DFT results

YSi2TaO8 in I-4m2 by PBE => lattice constant a 6.727 Å, lattice constant c 5.987 Å, density 5.565 g/cm³, mean distance to the nearest neighbour 1.732 Å
scandium tin oxide Sc2SnO5 in Cmcm by SevenNet-0 (machine-learned potential) => bulk modulus 148 GPa
aluminum niobium oxide AlNbO4 in P-4m2, lattice parameters set to ScNbO4 values by PBE => mean distance to the nearest neighbour 1.946 Å, mean distance from the Al site to its 4 nearest neighbours 1.954 Å
WSiGe in P3212, ε_[0001] = +0.75%, uniaxial by r2SCAN => mean transverse strain -0.232 %
molybdenum tungsten telluride MoWTe4 in C2/m, ε_[010] = +1.2%, uniaxial by rev-vdW-DF2 => volume 25.6 Å³/atom
τ-Hf2Ni21B6 by PBE => volume 10.2 Å³/atom
CsKAgAuCl6 in F-43m by PET-OMAD-S (machine-learned potential) => volume 25.8 Å³/atom
CSi2O6 in C222 by HSE06 => calculated smallest direct gap 7.822 eV
barium tantalum ruthenium oxide Ba2TaRuO6 in P4/mmm, ε_[100] = -3%, uniaxial by rev-vdW-DF2 => density of states within about 0.2 eV of the Fermi level 0.399 states/eV per atom, largest spin moment on one atom 0.001 μB
NaCuF2 in P4/mmm by LDA => elastic constant C33 153.0 GPa, elastic constant C44 22.39 GPa
Sn2BiTaO6 in Pmm2 by LDA => volume 15.8 Å³/atom
hafnium tungsten nitride HfWN2 in C2/m by LDA (VWN) => density of states within about 0.4 eV of the Fermi level 0.323 states/eV per atom